Computed values

HSE06 gives Y2Cu4Ge3Si [P-4m2] a calculated VBM–CBM gap of 0.00 eV.